DFT (r2SCAN) predicts that ZrTiCu (I4mm) has an interband imaginary permittivity ε″ at 0.5 eV of 66, an interband imaginary permittivity ε″ at 0.75 eV of 48, an interband imaginary permittivity ε″ at 1 eV of 42, an interband imaginary permittivity ε″ at 1.25 eV of 36, an interband imaginary permittivity ε″ at 1.5 eV of 27 and an interband imaginary permittivity ε″ at 2 eV of 29.